With r²SCAN, we obtain for cubic Ag2 Li1 Mg1 (Fm-3m) a net spin moment of 0.0 μB per atom.